DFT results

ZrAgAl (P-6m2)
functional: PBEsol
C13: 85.24 GPa
C33: 145.5 GPa
C44: 65.91 GPa
Drude plasma energy ħω_p averaged over directions: 3.764 eV
basal-plane Drude plasma energy ħω_p: 2.981 eV
ħω_p,c: 4.973 eV

Mg₄CsAs₃ (P4/mmm)
functional: PBEsol
C13: 11.19 GPa
C33: 39.94 GPa
C44: 11.33 GPa
Poisson's ratio (Voigt–Reuss–Hill average): 0.226
isotropic aggregate VP: 3.891 km s⁻¹
transverse wave speed cT in a polycrystalline solid: 2.316 km s⁻¹

LiCa2AsO (P4/mmm)
functional: PBEsol
C13: 30.63 GPa
C33: 119.1 GPa
C44: 53.86 GPa
Poisson's ratio (Voigt–Reuss–Hill average): 0.183
isotropic aggregate VP: 6.445 km s⁻¹
transverse wave speed cT in a polycrystalline solid: 4.013 km s⁻¹

Ti₃Ge (I4/mmm)
functional: PBEsol
C13: 87.10 GPa
C33: 224.5 GPa
C44: 88.58 GPa
Drude plasma energy ħω_p averaged over directions: 3.674 eV
basal-plane Drude plasma energy ħω_p: 3.933 eV
ħω_p,c: 3.089 eV

NbMo3Se2Te6 (P3m1)
functional: rVV10
C13: 13.96 GPa
C33: 51.00 GPa
C44: 13.20 GPa
largest local spin magnetic moment μ_spin: 0.317 μB
Poisson's ratio (Voigt–Reuss–Hill average): 0.248

In3Ga2Al2P7 (R3m)
functional: PBEsol
C13: 41.66 GPa
C33: 150.2 GPa
C44: 35.08 GPa
Poisson's ratio (Voigt–Reuss–Hill average): 0.276
theoretical Vickers hardness (Hv, empirical model): 6.039 GPa
isotropic aggregate VP: 5.690 km s⁻¹

PbLaRbF₆ (P3)
functional: PBEsol
C13: 34.81 GPa
C33: 96.68 GPa
C44: 22.62 GPa
Poisson's ratio (Voigt–Reuss–Hill average): 0.314
isotropic aggregate VP: 3.722 km s⁻¹
transverse wave speed cT in a polycrystalline solid: 1.940 km s⁻¹

Pd2PtSn (P4/mmm)
functional: rVV10
C13: 124.3 GPa
C33: 216.7 GPa
C44: 69.71 GPa
Poisson's ratio (Voigt–Reuss–Hill average): 0.338
isotropic aggregate VP: 4.253 km s⁻¹
transverse wave speed cT in a polycrystalline solid: 2.105 km s⁻¹

Al₃AsSb₂ (P3m1)
functional: PBEsol
C13: 31.93 GPa
C33: 113.7 GPa
C44: 27.48 GPa
Poisson's ratio (Voigt–Reuss–Hill average): 0.273
theoretical Vickers hardness (Hv, empirical model): 4.695 GPa
isotropic aggregate VP: 4.943 km s⁻¹

Cs₂TeN₂ (R-3m)
functional: PBEsol
C13: 4.68 GPa
C33: 34.74 GPa
C44: 6.49 GPa
Poisson's ratio (Voigt–Reuss–Hill average): 0.267
isotropic aggregate VP: 2.266 km s⁻¹
transverse wave speed cT in a polycrystalline solid: 1.278 km s⁻¹

ZnPbSSe (P3m1)
functional: PBEsol
C13: 38.32 GPa
C33: 81.99 GPa
C44: 23.38 GPa
Poisson's ratio (Voigt–Reuss–Hill average): 0.315
isotropic aggregate VP: 3.607 km s⁻¹
transverse wave speed cT in a polycrystalline solid: 1.873 km s⁻¹

Li2MgZnAs2 (P-4m2)
functional: PBEsol
C13: 29.31 GPa
C33: 103.0 GPa
C44: 41.86 GPa
Poisson's ratio (Voigt–Reuss–Hill average): 0.203
isotropic aggregate VP: 5.256 km s⁻¹
transverse wave speed cT in a polycrystalline solid: 3.209 km s⁻¹

YNiRh (P-6m2)
functional: HISS
C13: 78.82 GPa
C33: 141.2 GPa
C44: 40.86 GPa
Poisson's ratio (Voigt–Reuss–Hill average): 0.357
isotropic aggregate VP: 4.793 km s⁻¹
transverse wave speed cT in a polycrystalline solid: 2.262 km s⁻¹

AgKF₆ (R-3m)
functional: LDA
C13: 14.88 GPa
C33: 66.51 GPa
C44: 6.29 GPa
Poisson's ratio (Voigt–Reuss–Hill average): 0.340
isotropic aggregate VP: 3.416 km s⁻¹
transverse wave speed cT in a polycrystalline solid: 1.683 km s⁻¹

Tl₂Zn₅S₈ (I-4m2)
functional: PBEsol
C13: 44.80 GPa
C33: 76.75 GPa
C44: 34.95 GPa
Poisson's ratio (Voigt–Reuss–Hill average): 0.301
isotropic aggregate VP: 4.183 km s⁻¹
transverse wave speed cT in a polycrystalline solid: 2.233 km s⁻¹

ZnSiN2 (R-3m)
functional: PBEsol
C13: 102.7 GPa
C33: 500.0 GPa
C44: 65.83 GPa
Poisson's ratio (Voigt–Reuss–Hill average): 0.284
isotropic aggregate VP: 8.442 km s⁻¹
transverse wave speed cT in a polycrystalline solid: 4.639 km s⁻¹

SnAgBa (P-6m2)
functional: PBEsol
C13: 31.59 GPa
C33: 29.24 GPa
C44: 24.50 GPa
Drude plasma energy ħω_p averaged over directions: 3.570 eV
basal-plane Drude plasma energy ħω_p: 2.778 eV
ħω_p,c: 4.774 eV

Pd₂PtHf (I4/mmm)
functional: PBEsol
C13: 171.6 GPa
C33: 297.6 GPa
C44: 113.2 GPa
Drude plasma energy ħω_p averaged over directions: 4.200 eV
basal-plane Drude plasma energy ħω_p: 3.744 eV
ħω_p,c: 4.987 eV

Mg₃BN₃ (P6₃/m)
functional: PBEsol
C13: 91.41 GPa
C33: 194.3 GPa
C44: 92.40 GPa
Poisson's ratio (Voigt–Reuss–Hill average): 0.230
isotropic aggregate VP: 9.407 km s⁻¹
transverse wave speed cT in a polycrystalline solid: 5.573 km s⁻¹

ZnRbP (P6₃/mmc)
functional: PBEsol
C13: 10.41 GPa
C33: 56.46 GPa
C44: 17.13 GPa
Poisson's ratio (Voigt–Reuss–Hill average): 0.218
isotropic aggregate VP: 4.400 km s⁻¹
transverse wave speed cT in a polycrystalline solid: 2.642 km s⁻¹

AuRb₂Cl (R-3m)
functional: PBEsol
C13: 11.41 GPa
C33: 20.50 GPa
C44: 10.92 GPa
Poisson's ratio (Voigt–Reuss–Hill average): 0.296
isotropic aggregate VP: 2.241 km s⁻¹
transverse wave speed cT in a polycrystalline solid: 1.206 km s⁻¹

AgSrTeCl (P4/nmm)
functional: PBEsol
C13: 29.82 GPa
C33: 49.71 GPa
C44: 5.09 GPa
Poisson's ratio (Voigt–Reuss–Hill average): 0.377
isotropic aggregate VP: 3.085 km s⁻¹

BiGaO2S (P4mm)
functional: LDA
C13: 67.03 GPa
C33: 141.8 GPa
C44: 29.90 GPa
Poisson's ratio (Voigt–Reuss–Hill average): 0.322
isotropic aggregate VP: 4.902 km s⁻¹
transverse wave speed cT in a polycrystalline solid: 2.513 km s⁻¹

ZnMg₂BN₃ (P6₃/mmc)
functional: GAM
C13: 46.57 GPa
C33: 235.7 GPa
C44: 34.36 GPa
Poisson's ratio (Voigt–Reuss–Hill average): 0.295
isotropic aggregate VP: 7.330 km s⁻¹
transverse wave speed cT in a polycrystalline solid: 3.956 km s⁻¹

Mg3Al2O6 (R3m)
functional: PBEsol
C13: 94.84 GPa
C33: 278.5 GPa
C44: 51.38 GPa
Poisson's ratio (Voigt–Reuss–Hill average): 0.346
isotropic aggregate VP: 8.496 km s⁻¹
transverse wave speed cT in a polycrystalline solid: 4.118 km s⁻¹

Rb2CaCdAs2 (P-4m2)
functional: PBEsol
C13: 14.88 GPa
C33: 37.27 GPa
C44: 10.17 GPa
Poisson's ratio (Voigt–Reuss–Hill average): 0.256
isotropic aggregate VP: 3.255 km s⁻¹
transverse wave speed cT in a polycrystalline solid: 1.865 km s⁻¹

InWHf₂ (P4/mmm)
functional: r2SCAN
C13: 107.2 GPa
C33: 173.9 GPa
C44: 81.65 GPa
Poisson's ratio (Voigt–Reuss–Hill average): 0.293
isotropic aggregate VP: 4.116 km s⁻¹
transverse wave speed cT in a polycrystalline solid: 2.227 km s⁻¹

Ag₂LaCd (R-3m)
functional: PBEsol
C13: 55.57 GPa
C33: 59.44 GPa
C44: 24.16 GPa
Poisson's ratio (Voigt–Reuss–Hill average): 0.355
isotropic aggregate VP: 3.294 km s⁻¹
transverse wave speed cT in a polycrystalline solid: 1.562 km s⁻¹

PtLaTe (P-6m2)
functional: HSE06
C13: 57.06 GPa
C33: 105.4 GPa
C44: 47.95 GPa
Poisson's ratio (Voigt–Reuss–Hill average): 0.294
isotropic aggregate VP: 3.898 km s⁻¹
transverse wave speed cT in a polycrystalline solid: 2.106 km s⁻¹

TiVS₃Se (P3m1)
functional: r²SCAN+D3(BJ)
C13: 12.26 GPa
C33: 45.13 GPa
C44: 16.09 GPa
largest local spin magnetic moment μ_spin: 1.176 μB
Poisson's ratio (Voigt–Reuss–Hill average): 0.233

BaSb₂B₂O₇ (R32)
functional: PBEsol
C13: 48.48 GPa
C33: 97.97 GPa
C44: 17.37 GPa
Poisson's ratio (Voigt–Reuss–Hill average): 0.360
isotropic aggregate VP: 4.708 km s⁻¹
transverse wave speed cT in a polycrystalline solid: 2.204 km s⁻¹

MgBa₂S₂I₂ (I4/mmm)
functional: PBEsol
C13: 17.82 GPa
C33: 54.00 GPa
C44: 13.18 GPa
Poisson's ratio (Voigt–Reuss–Hill average): 0.269
isotropic aggregate VP: 3.599 km s⁻¹
transverse wave speed cT in a polycrystalline solid: 2.025 km s⁻¹